When a shorted capacitor of polar (Pca21) Hf0.5Zr0.5O2 (001) between Mo(110) electrodes (8 cation planes thick, ordered alloy, bcc Mo strained to fit the film, abrupt single-domain model, polarization counted from cubic fluorite, polarized from bottom to top, with one O vacancy in the outermost layer at the bottom interface, one per 79 Å², neutral cell, planes counted from the interface that the polarization points away from) is calculated with r2SCAN+rVV10 (remark: not checked against measurements), the electronic density of states D(E_F) in cation layer 7 is 0.0084 per eV per cation and the electronic density of states D(E_F) in cation layer 8 is 0.16 per eV per cation.